First-principles data

We ran r2SCAN+rVV10 on C₇H₉CuNO₇P₂ (P1̄, no. 2) and found that its minimum H–O interatomic distance is 0.97 Å, its minimum N–H interatomic distance is 1.03 Å, its minimum H–C interatomic distance is 1.08 Å, its dNN(C–C) is 1.37 Å, its minimum C–O interatomic distance is 1.42 Å and its minimum P–O interatomic distance is 1.49 Å.
When Sb₃O₄F (P2₁/c, no. 14) is calculated with DFT (r2SCAN), the F 2p orbital occupancy per atom is 5.6 and the VBM-referenced center of mass of the occupied F 2p partial DOS is -4.05 eV.
When KTlOs₂O₈ (C2/m, no. 12) is calculated with hybrid DFT (HSE06), the computed minimum direct band gap is 1.77 eV.
We ran r2SCAN+rVV10 on C₁₆H₁₄ (P2₁, no. 4) and found that its computed bandgap is 3.10 eV.